First-principles data

| Crystal | Symmetry | Functional | Remark | ΔH$_{mix}$ relative to Si$_2$N$_2$O (Cmc21) and Ge$_2$N$_2$O (Cmc21) [meV per atom] |
|---|---|---|---|---|
| Si$_3$GeN$_4$O$_2$ | P1 | BLYP | doubtful: it includes the strain energy of another functional's geometry | 4.271 |